DFT results

Within revM06, AgFeI4 (I-4) (remark: not the ground state; doubtful) is found to have a calculated largest energy gap near the Fermi level of 3.527 eV and a calculated gap between the highest occupied and lowest unoccupied levels of 3.527 eV. The (11-20) surface of BaMnPtO6 (P312) (5.1 Å film) was studied in BLYP, where its ionization potential (IP) equals 5.58 eV.